First-principles data

| Crystal | Space group | Case | Theory | Remark | Result |
|---|---|---|---|---|---|
| ordered Mg₀.₅Zn₀.₅O | I4₁/amd | (001) face, t_film = 4.3 Å | PET-OMat-S (machine-learned potential) | - | surface formation energy 0.68 J/m^2 |
| A15 CoV₃ | - | Mn_V, substituted fraction x = 1/24 | DFT-r2SCAN | doubtful | density of states N(E) averaged over approximately E_F ± 0.4 eV 0.910 states/eV per atom; spin polarisation near the Fermi level 3.91 %; M_tot per cell 2.462 μ_B; max. atomic spin moment m_s 2.477 μ_B |
| Al₂NP | R3m | Sn_P, substituted fraction x = 1/7 | r²SCAN+D3(BJ) | - | unit cell dimension a 3.345 Å; unit-cell edge length c 18.18 Å; mean dopant–neighbour distance over the 4 closest atoms 2.625 Å; per-atom volume change ΔV/V_0 -1.438 % |
| ordered Hf₀.₄Zr₀.₆Se₂ | P1̄ | As_Se (site 3 of 5), substituted fraction x = 1/20 | MS-B86bl | doubtful: it includes the strain energy of another functional's geometry | energy of substitution 2.17 eV |
| GaCdPd₆ | P6̄m2 | - | PET-MAD-S 1.6 (machine-learned potential) | - | compression modulus 147 GPa |
| CuNi₈Co₄ | C2/m | (100) face, t_film = 11.6 Å | DFT-PBEsol | - | density of states N(E) averaged over approximately E_F ± 0.2 eV 1.261 states/eV per atom; spin polarisation near the Fermi level -74.63 %; max. atomic spin moment m_s 1.972 μ_B |
| ordered SnS₀.₅Te₀.₅ | Pmc2₁ | (010) face, t_film = 4.6 Å | DFT-HSE06 | - | average nearest-neighbor distance ⟨d_NN⟩ 2.660 Å; geometric slab thickness excluding atomic radii 2.575 Å; minimum nearest-neighbour distance 2.536 Å |
| Nb₅Ta₂ | C2/m | Mo_Nb (next to 9 Nb and 5 Ta), substituted fraction x = 1/20 | DFT-PBEsol | - | density of states N(E) averaged over approximately E_F ± 0.4 eV 1.304 states/eV per atom |